## Sb at the Cu(111)/Ta2N(0001) coincidence interface (trigonal Ta2N, Ta-terminated), one solute atom per 0.72 nm², matched at 13:9 surface cells, rotated by 13.9°, Ta2N strained by -1.2% and -1.2%
PBEsol results
remark: not checked against measurements; an idealized interface, with no sites tried inside the Ta2N
impurity segregation energy from substitutional solution in bulk copper, energetically most favourable site (negative if bound): -0.29 eV

## monoclinic HfO2 (P21/c), C on O's site next to La on Hf's site, on the O site with 4 Hf neighbours at a mean 2.20 Å, net spin 0 μB at charge -1 and 1 μB at charge -2, in a metastable form at charge -1
DD-r2SCAN results
remark: a lower electronic state was found; such values missed their lab check
photoluminescence linewidth at 0 K for recombination of a conduction-band electron with the defect in charge state -1: 0.47 eV

## AlN(0001), with OH on three in four of the top Al atoms and H2O on the rest, after adsorbing 1.0 HCl per nm², 1.00 nm² cell
r2SCAN+rVV10 results
remark: a rebuilt layer, which a real surface needn't reach; the polar slab has an unscreened field; the starting surface has a lower form
mean Bader charge per added chlorine atom bonded to 1 Al: -0.84 e
d_Cl-Al (avg.), added Cl bound to 1 Al: 2.145 Å

## anatase titania (I41/amd, No. 141), Cr-for-Ti substitution (CrTi), net spin 1 μB at charge +3 and 2 μB at charge +2
HSE06 results
remark: the same atoms are lower as another defect; the spin is unsure; the carrier changes its orbital on the way; the host also self-traps holes; such barriers missed their lab check, and real ones can be far lower
hole capture barrier Eb (classical, CCD, initial charge state q = +2): 0.05 eV
Marcus barrier for hole capture in charge state +2: 0.06 eV

## amorphous In-Zn mixed oxide with a molar In-to-Zn ratio of 2:1, In atom (bonded to 5 O; 3.89 Å from the defect) at interstitial H (charge -1; as H on metal; nearest metals In at 1.9 Å, In at 2.0 Å, Zn at 2.9 Å, In at 3.1 Å and In at 3.1 Å)
r2SCAN results
remark: not checked against measurements; a learned potential made the glass; usually not the lowest form at this charge; without the cell's charged background, about 0.2 eV higher per unit of positive charge; with the core hole its sign may differ
initial-state In 1s core-level shift (CLS) from the mean In binding energy in the defect-free film: -0.54 eV
initial-state chemical shift of the In 1s XPS binding energy from the same atom's defect-free value: 0.02 eV

## clean (110) face of AlSb, reaction GaCl3(g) → GaCl2* + Cl* (dissociative adsorption; GaCl2 goes to the Sb atom and Cl to the Al atom) at two bonded surface atoms (bare Al and bare Sb), 1.61 nm² cell
HSE06-D3(BJ)//r2SCAN+rVV10 results
remark: r2SCAN+rVV10 missed its lab check on barriers; the saddle may be that of another motion
surface reaction barrier from the adsorbed reactant, E_act: 0.54 eV
transition state energy with respect to the isolated reactants: -2.21 eV

## amorphous Ga-Zn mixed oxide with a molar Ga-to-Zn ratio of 2:1, Ga atom (bonded to 5 O; 3.85 Å from the defect) at an O vacancy (charge 0; the missing O was bonded to 2 Ga and 1 Zn; nearest metals Ga at 1.4 Å, Ga at 1.5 Å, Zn at 2.1 Å, Zn at 3.1 Å and Ga at 3.1 Å)
r2SCAN results
remark: such values missed their lab check; a learned potential made the glass
NQCC C_Q for Ga-71: 14.4 MHz
quadrupolar asymmetry parameter ηQ: 0.64

## homogeneous gas-phase protolytic reaction between Ta(CH3)3Cl2 and CH3CH2OH producing Ta(CH3CH2O)(CH3)2Cl2 and CH4
ωB97X-D3(BJ) results
Ta–O internuclear separation for the new bond in the first-listed product: 1.85 Å
Mayer bond index for the Ta-O bond formed in the first product: 1.22
q_Hirshfeld(Ta) in product 1: 0.68 e
length of the new hydrogen–carbon bond in the second reaction product: 1.10 Å
MBO of the newly formed H–C bond in product 2: 1.00

## Si(CH3)2 adsorbed on the Al/Cu-terminated (101) surface of θ-CuAl2
optB88-vdW//rev-vdW-DF2 results
remark: the same calculation in rev-vdW-DF2 missed its lab check
formation energy referenced to gas-phase CH4, SiH4 and H2: 0.27 eV

## amorphous In-Ga-Zn-O (In:Ga:Zn = 2:1:3), O atom (bonded to 1 In, 1 Ga and 2 Zn; 2.76 Å from the defect) at an O vacancy (charge 0; the missing O was bonded to 2 In and 1 Zn; nearest metals Zn at 1.3 Å, In at 2.1 Å, In at 2.2 Å, Ga at 2.9 Å and Ga at 3.0 Å)
LAK on r2SCAN geometries results
remark: such values missed their lab check; a learned potential made the glass; the sign means little, as η is near 1
¹⁷O quadrupole coupling constant (C_Q): 4.07 MHz

## isolated P adatom on Cu(110)
transition-state theory on r2SCAN+rVV10 results
remark: this method missed its lab check on barriers
single-path hopping rate in the most favourable direction at 25 °C: 340000 s⁻¹
single-path hopping rate in the most favourable direction at 100 °C: 9e+06 s⁻¹
single-path hopping rate in the most favourable direction at 250 °C: 3.8e+08 s⁻¹
single-path hopping rate in the most favourable direction at 400 °C: 3e+09 s⁻¹

## glassy HfOF2, ligand transfer F* + Sn(acac)2 → acac* + SnF(acac), which hands acac to a top Hf atom (originally bonded to 6 F), 1.39 nm² cell
r2SCAN+rVV10 results
remark: one site of one small amorphous model
r(O–Hf) for the newly formed bond, product: 2.06 Å

## hydrogen-terminated germanium (111) with one Ge-H bond per top-layer atom, etch step (*Ge)GeBr3 + HF(g) + H2O(g) → *GeH + GeBr3F(g) + H2O(g) (HF breaking the last Ge-Ge back bond, with H2O as the proton's relay), 1.25 nm² cell
r2SCAN+rVV10 results
remark: its k-points omit Γ, so the gap may be too wide
lowest unoccupied orbital energy ε_LUMO of the slab relative to E_vac (post-step, any volatile product removed): -3.20 eV

## alpha-quartz silicon dioxide (P3221, No. 154), Sn–Mg defect pair (SnSi–MgSi), charge -1, spin 1/2, about C1 symmetry, nucleus: Mg with 4 O at 1.82 to 2.01 Å, part of the defect, 2.01 Å from the atom with the most spin
DD-PBE0 on HSE06 geometries results
remark: HSE06, which gave the structure, may spread the hole too far; the isotropic part lacks core polarization
A_iso(²⁵Mg): 3.98 MHz
anisotropic ²⁵Mg hyperfine coupling constant b (A∥ = a + 2b): -0.18 MHz

## 6-atom Re cluster on single-layer hexagonal BN, lowest form found, unreacted with the surface
rev-vdW-DF2 results
remark: the same calculation in r2SCAN+rVV10 missed its lab check; the program warned about an electronic state; a cluster changed between flat and heaped in this method; the flat form isn't level
reaction energy for cluster(N) → cluster(N−1) + isolated adatom, all adsorbed: 7.17 eV

## SiH2Cl/TaSi2(10-12) (Si termination, N(CH3)2 precoverage 3.9 nm⁻²), 1.53 nm² cell
rev-vdW-DF2 results
remark: the layer rearranges into a higher form than its reference, and a lower one may exist
d(Si_ads–Ta_surf), shortest: 2.69 Å
shortest bond from adsorbate Si to surface Si: 2.73 Å
d(H_ads–Ta_surf), shortest: 1.88 Å
longest intra-adsorbate Si-H bond length: 1.70 Å
r(Si–Cl) within the adsorbate: 2.20 Å